Simulation summary

PBE run on HfN in P6₃/mmc finished: cell length a = 3.159 angstrom, lattice constant c = 5.452 angstrom, ρ = 13.56 g/cc, average nearest-neighbor distance = 2.277 angstrom [observed: HfN (cubic, Fm-3m): density 13.94 g/cm³ (theoretical (X-ray) density)]
PBE run on LuV2Fe10 in Immm finished: cell length a = 4.670 angstrom, unit-cell parameter b = 8.366 angstrom, lattice constant c = 8.447 angstrom
PBE+U run on Cd₂V₃NiO₈ in P1̄ finished: cell length a = 6.181 angstrom, unit-cell parameter b = 6.191 angstrom, lattice constant c = 6.219 angstrom
PBE+D3(BJ) run on 1T-TiSe2 in P-3m1, -2.4% biaxial strain in the (0001) plane finished: cell length a = 3.398 angstrom, lattice constant c = 5.940 angstrom, ρ = 5.753 g/cc, average nearest-neighbor distance = 2.526 angstrom, minimum first-shell distance around Ti = 2.526 angstrom, longest Ti bond length in the first coordination shell = 2.526 angstrom [observed: unstrained TiSe2 (hexagonal, P-3m1): a = 3.53 Å, density 5.26 g/cm³]
PBEsol run on InCuO in Cmme finished: cell length a = 5.944 angstrom, unit-cell parameter b = 8.503 angstrom, lattice constant c = 4.042 angstrom, ρ = 6.319 g/cc, average nearest-neighbor distance = 1.992 angstrom
PBE run on CsNaCd₈Bi₆ in Pmmm, +0.75% isotropic strain within the (001) plane finished: cell length a = 4.945 angstrom, unit-cell parameter b = 9.854 angstrom, lattice constant c = 11.06 angstrom, ρ = 7.111 g/cc, average nearest-neighbor distance = 3.145 angstrom, minimum first-shell distance around Cs = 4.013 angstrom
PBEsol run on SnSi₄C₅ in P3m1, uniaxially strained by +3% along [11̄00] finished: cell length a = 3.241 angstrom, lattice constant c = 13.03 angstrom, ρ = 4.153 g/cc, average nearest-neighbor distance = 1.906 angstrom, minimum first-shell distance around Si = 1.848 angstrom, longest Si bond length in the first coordination shell = 1.972 angstrom
PBE run on NaInGeS4 in P63, at 4 GPa finished: cell length a = 6.222 angstrom, lattice constant c = 11.03 angstrom, ρ = 3.043 g/cc, average nearest-neighbor distance = 2.364 angstrom, minimum first-shell distance around S = 2.158 angstrom, longest S bond length in the first coordination shell = 2.427 angstrom
PBEsol run on BaReO₃ in P6₃mc, -2% isotropic strain within the (0001) plane finished: cell length a = 5.626 angstrom, lattice constant c = 5.366 angstrom, ρ = 8.387 g/cc, average nearest-neighbor distance = 2.159 angstrom, minimum first-shell distance around Re = 2.006 angstrom, longest Re bond length in the first coordination shell = 2.025 angstrom
PBEsol run on β-SnS, -1% isotropic strain within the (100) plane finished: cell length a = 4.063 angstrom, unit-cell parameter b = 11.17 angstrom, lattice constant c = 3.995 angstrom, ρ = 5.525 g/cc, average nearest-neighbor distance = 2.586 angstrom, minimum first-shell distance around Sn = 2.586 angstrom [observed: unstrained SnS (orthorhombic, Pnma): density 5.22 g/cm³ (298 K)]
LDA run on CaMn₂SbBi in P3m1 finished: cell length a = 4.240 angstrom, lattice constant c = 7.514 angstrom, ρ = 6.822 g/cc, average nearest-neighbor distance = 2.662 angstrom
PBE run on Sc3In2N5 in R-3m, -1.5% biaxial strain in the (0001) plane finished: cell length a = 3.215 angstrom, lattice constant c = 39.63 angstrom, ρ = 6.103 g/cc, average nearest-neighbor distance = 2.259 angstrom, minimum first-shell distance around Sc = 2.238 angstrom, longest Sc bond length in the first coordination shell = 2.269 angstrom
PBE run on CuAsTe₂ in R3m, 4 GPa finished: cell length a = 3.778 angstrom, lattice constant c = 21.78 angstrom, ρ = 7.286 g/cc, average nearest-neighbor distance = 2.688 angstrom, mean bond length between the As site and its 7 nearest neighbours = 2.770 angstrom
rev-vdW-DF2 run on Bi2O2Te in R3m, at 6 GPa finished: cell length a = 3.815 angstrom, lattice constant c = 23.23 angstrom, ρ = 9.829 g/cc, average nearest-neighbor distance = 2.536 angstrom, minimum first-shell distance around Te = 2.944 angstrom, longest Te bond length in the first coordination shell = 2.944 angstrom
PBE run on GaAl2N3 in Cm, Cm order with 44% unlike pairs finished: cell length a = 11.58 angstrom, unit-cell parameter b = 3.157 angstrom, lattice constant c = 7.477 angstrom, ρ = 4.166 g/cc, average nearest-neighbor distance = 1.913 angstrom, interaxial angle β in the conventional cell = 104.9 degrees
PBEsol run on MgCu in P4mm finished: cell length a = 3.084 angstrom, lattice constant c = 9.748 angstrom, ρ = 4.719 g/cc, average nearest-neighbor distance = 2.617 angstrom